Calculated properties

Task: estimate the DFT (r2SCAN) result for a neutral missing Zn atom in MgZn2O3 (P-3m1, No. 164) (supercell of 24 atoms).
Answer: mean outward shift of the defect site's first shell of neighbours 0.118 Å and largest shift of a host atom 0.138 Å

Q: What does DFT (r2SCAN) give for a neutral Al antisite on the Mn site in MnCoPtAl (F-43m, No. 216) (supercell of 32 atoms)?
A: The mean outward shift of the defect site's first shell of neighbours is -0.024 Å and the largest shift of a host atom is 0.037 Å.

Q: What does DFT (r2SCAN) give for a neutral Zn antisite on the Cu site in CuZn2GaSe4 (R3m, No. 160) (supercell of 32 atoms)?
A: The mean outward shift of the defect site's first shell of neighbours is 0.061 Å and the largest shift of a host atom is 0.122 Å.

Task: estimate the DFT (r2SCAN) result for a neutral Ni vacancy (site 1 of 4) in RhNi4CuAl6 (Amm2) (24-atom cell).
Answer: mean outward shift of the defect site's first shell of neighbours -0.051 Å and largest shift of a host atom 0.057 Å

Task: estimate the DFT (r2SCAN) result for a neutral Te antisite on the Sc site (site 1 of 2) in Sc4C2SbTe (P-6m2, No. 187) (supercell of 32 atoms).
Answer: mean outward shift of the defect site's first shell of neighbours 0.082 Å and largest shift of a host atom 0.098 Å

Task: estimate the DFT (r2SCAN) result for a neutral missing La atom in La2Ni9Si (Cmmm, No. 65) (supercell of 36 atoms).
Answer: mean outward shift of the defect site's first shell of neighbours -0.076 Å and largest shift of a host atom 0.255 Å

Task: estimate the DFT (r2SCAN) result for a neutral missing Bi atom in Bi2AsSe (R-3m, No. 166) (supercell of 28 atoms).
Answer: mean outward shift of the defect site's first shell of neighbours 0.011 Å and largest shift of a host atom 0.192 Å

Q: What does DFT-PBEsol give for a neutral Se-on-S antisite (site 3 of 3) in Pb8S7Se (Cmmm) (32-atom cell)?
A: The mean outward shift of the defect site's first shell of neighbours is 0.048 Å and the largest shift of a host atom is 0.064 Å.

Q: What does DFT (r2SCAN) give for a neutral missing Se atom (next to 4 Pb and 2 Sn) in MgPb2Sn2Se5 (Imm2, No. 44) (supercell of 30 atoms)?
A: The mean outward shift of the defect site's first shell of neighbours is -0.130 Å and the largest shift of a host atom is 0.320 Å.

Q: What does DFT (r2SCAN) give for a neutral missing Zn atom (3-fold site) in MgScZn3 (P21/m, No. 11) (supercell of 40 atoms)?
A: The mean outward shift of the defect site's first shell of neighbours is -0.038 Å and the largest shift of a host atom is 0.318 Å.

Task: estimate the DFT (r2SCAN) result for a neutral Sc antisite on the Ga site (next to 5 Fe, 5 Ga and 2 Sc) in ScFe5Ga7 (Cm, No. 8) (supercell of 26 atoms).
Answer: mean outward shift of the defect site's first shell of neighbours 0.048 Å and largest shift of a host atom 0.207 Å

Q: What does DFT (r2SCAN) give for a neutral missing H atom in Na2HOBr (P21/m, No. 11) (supercell of 30 atoms)?
A: The mean outward shift of the defect site's first shell of neighbours is 0.090 Å and the largest shift of a host atom is 0.168 Å.

Task: estimate the DFT (r2SCAN) result for a neutral Nb vacancy in NbRhNi4 (F-43m) (24-atom cell).
Answer: mean outward shift of the defect site's first shell of neighbours 0.006 Å and largest shift of a host atom 0.028 Å

Task: estimate the DFT (r2SCAN) result for a neutral missing S atom in MgPbSSe (P2/m, No. 10) (supercell of 32 atoms).
Answer: mean outward shift of the defect site's first shell of neighbours 0.061 Å and largest shift of a host atom 0.381 Å

Task: estimate the DFT (r2SCAN) result for a neutral Al antisite on the P site (site 3 of 4) in In5AlP6 (Pmm2, No. 25) (supercell of 24 atoms).
Answer: mean outward shift of the defect site's first shell of neighbours 0.093 Å and largest shift of a host atom 0.125 Å

Q: What does r2SCAN+rVV10 give for a neutral missing Se atom (next to 3 Ti) in TiMo3Se2Te6 (P3m1, No. 156) (supercell of 36 atoms)?
A: The mean outward shift of the defect site's first shell of neighbours is 0.854 Å and the largest shift of a host atom is 2.147 Å.

Task: estimate the DFT (r2SCAN) result for a neutral Ni vacancy in La2Ru3Ni (R-3m) (24-atom cell).
Answer: mean outward shift of the defect site's first shell of neighbours 0.087 Å and largest shift of a host atom 0.119 Å

Task: estimate the DFT-PBEsol result for a neutral Np antisite on the Al site in NpAl2 (Fd-3m, No. 227) (supercell of 24 atoms).
Answer: mean outward shift of the defect site's first shell of neighbours 0.149 Å and largest shift of a host atom 0.440 Å

Q: What does DFT (r2SCAN) give for a neutral Ga vacancy (next to 6 Ga and 6 Ti) in TiNbGaC (P-6m2) (32-atom cell)?
A: The mean outward shift of the defect site's first shell of neighbours is -0.001 Å and the largest shift of a host atom is 0.096 Å.

Task: estimate the DFT (r2SCAN) result for a neutral Ga-on-Ir antisite in IrZnGa4 (I4/mcm) (24-atom cell).
Answer: mean outward shift of the defect site's first shell of neighbours 0.105 Å and largest shift of a host atom 0.142 Å

Task: estimate the DFT (r2SCAN) result for a neutral missing Sb atom (next to 1 Al, 1 Ga and 2 In) in InGaAlSb3 (Cm, No. 8) (supercell of 36 atoms).
Answer: mean outward shift of the defect site's first shell of neighbours -0.226 Å and largest shift of a host atom 0.679 Å

Task: estimate the DFT (r2SCAN) result for a neutral missing Ti atom (8-fold site) in Ti3Mo2Ni (P4/mmm, No. 123) (supercell of 24 atoms).
Answer: mean outward shift of the defect site's first shell of neighbours -0.066 Å and largest shift of a host atom 0.067 Å

Q: What does DFT (r2SCAN) give for a neutral Sc vacancy (site 2 of 2) in Sc3Ti2TaN6 (C2/m) (36-atom cell)?
A: The mean outward shift of the defect site's first shell of neighbours is 0.085 Å and the largest shift of a host atom is 0.103 Å.

Q: What does DFT (r2SCAN) give for a neutral missing Sc atom in YScSb2 (P-3m1, No. 164) (supercell of 36 atoms)?
A: The mean outward shift of the defect site's first shell of neighbours is 0.047 Å and the largest shift of a host atom is 0.113 Å.

Q: What does DFT (r2SCAN) give for a neutral Zn-on-Cd antisite (site 1 of 3) in MgCd3ZnTe5 (Cm) (30-atom cell)?
A: The mean outward shift of the defect site's first shell of neighbours is -0.145 Å and the largest shift of a host atom is 0.175 Å.

Q: What does DFT (r2SCAN) give for a neutral Si antisite on the Sn site (site 2 of 2) in ordered Sn0.25Si0.25Ge0.5 (Pmc21, No. 26) (supercell of 32 atoms)?
A: The mean outward shift of the defect site's first shell of neighbours is -0.166 Å and the largest shift of a host atom is 0.178 Å.

Task: estimate the DFT (r2SCAN) result for a neutral In-on-K antisite (site 1 of 2) in K3In2Br5 (I4/mmm) (30-atom cell).
Answer: mean outward shift of the defect site's first shell of neighbours 0.023 Å and largest shift of a host atom 0.041 Å

Task: estimate the DFT (r2SCAN) result for a neutral missing Co atom (site 2 of 2) in MnCo3Al4 (P4/mmm, No. 123) (supercell of 32 atoms) (remark: doubtful).
Answer: mean outward shift of the defect site's first shell of neighbours -0.041 Å and largest shift of a host atom 0.058 Å

Q: What does DFT (r2SCAN) give for a neutral Au antisite on the Cs site (site 1 of 3) in ordered Cs1.5Rb0.5AuP (Pm, No. 6) (supercell of 32 atoms)?
A: The mean outward shift of the defect site's first shell of neighbours is -0.156 Å and the largest shift of a host atom is 1.286 Å.

Task: estimate the DFT (r2SCAN) result for a neutral Cd vacancy in Cd3Zn4Se7 (R3) (42-atom cell).
Answer: mean outward shift of the defect site's first shell of neighbours -0.205 Å and largest shift of a host atom 0.276 Å

Task: estimate the DFT (r2SCAN) result for a neutral Ni-on-Al antisite (site 3 of 3) in Ni4AuAl3 (P4/mmm) (32-atom cell).
Answer: mean outward shift of the defect site's first shell of neighbours 0.027 Å and largest shift of a host atom 0.068 Å

Task: estimate the hybrid DFT (HSE06) result for a neutral Bi antisite on the La site in LaBiO2Te (I4mm, No. 107) (supercell of 25 atoms).
Answer: mean outward shift of the defect site's first shell of neighbours -0.050 Å and largest shift of a host atom 0.058 Å